According to DFT-r2SCAN, the point defect F$_{N}$ (site 3 of 3) in Ti$_3$CN$_2$ in P-1 (1 in 12) has a substitutional energy of -0.79 eV.